Computed values

## Ti4GaC2S (P-6m2, No. 187)
GGA-PBEsol results
density of states within about 0.4 eV of the Fermi level: 0.334 states/eV per atom

## Pd-In compound Pd3In (Pm-3m, No. 221), molybdenum substitutional on indium, 1 in 8
r²SCAN results
density of states within about 0.4 eV of the Fermi level: 0.567 states/eV per atom

## Mg-Zn-In compound Mg5ZnIn2 (C2/m, No. 12), cadmium substitutional on indium, 1 in 8
HSE results
density of states within about 0.4 eV of the Fermi level: 0.334 states/eV per atom

## Pd9Au2Ag (P4/mmm), neutral N interstitial, 24-atom cell
r2SCAN-L results
density of states within about 0.4 eV of the Fermi level: 1.041 states/eV per atom

## Nb2C (niobium carbide) (P-3m1, No. 164), germanium substitutional on carbon, 1 in 9
BEEF-vdW results
density of states within about 0.4 eV of the Fermi level: 0.555 states/eV per atom

## Y4SiAs2Se (I-4m2, No. 119)
HSEsol results
density of states within about 0.4 eV of the Fermi level: 0.127 states/eV per atom

## HfNbO4 (P-421m)
WC results
density of states within about 0.4 eV of the Fermi level: 0.567 states/eV per atom

## Pt4Pd3Sb (C2/m), Pb substituting for Sb, 1 in 4
HSEsol results
remark: doubtful: the k-mesh, or the interpolation on it, may be too coarse
density of states within about 0.4 eV of the Fermi level: 0.677 states/eV per atom

## 6H-BaFeO3 (P6_3/mmc, No. 194), selenium substitutional on iron (site 1 of 2), 1 in 6
HSE results
density of states within about 0.4 eV of the Fermi level: 0.020 states/eV per atom
net spin moment of the cell: 20 μB
largest spin moment on one atom: 4.076 μB

## ZrS (P4/nmm), Hf substituting for Zr, 1 in 16
optB86b-vdW results
density of states within about 0.4 eV of the Fermi level: 0.612 states/eV per atom

## Y8C3N (R-3m, No. 166), hafnium substitutional on yttrium (next to 2 C and 1 N), 12.5% Hf
GGA-PBEsol results
density of states within about 0.4 eV of the Fermi level: 0.825 states/eV per atom

## IrBi3O7 (iridium bismuth oxide) (Cmcm, No. 63), chlorine substitutional on oxygen (site 2 of 4), 1 in 28
HSE results
density of states within about 0.4 eV of the Fermi level: 0.236 states/eV per atom

## Ca-Pt-In compound Ca2Pt2In (C2/c, No. 15)
GGA-PBEsol results
density of states within about 0.4 eV of the Fermi level: 0.386 states/eV per atom

## Fe-Co-Al compound FeCo2Al4 (I4/mmm, No. 139), neutral cobalt-on-aluminum antisite defect, 28-atom cell
r²SCAN results
remark: doubtful
density of states within about 0.4 eV of the Fermi level: 0.455 states/eV per atom
spin polarisation near the Fermi level: -21.03 %
net spin moment of the cell: 1.837 μB
largest spin moment on one atom: 1.917 μB

## PtSbTe (P2_13, No. 198), bismuth substitutional on platinum, 1 in 8
r2SCAN+SOC results
density of states within about 0.4 eV of the Fermi level: 0.433 states/eV per atom

## BaPdZnSb2 (Cmme)
HSE results
density of states within about 0.4 eV of the Fermi level: 0.224 states/eV per atom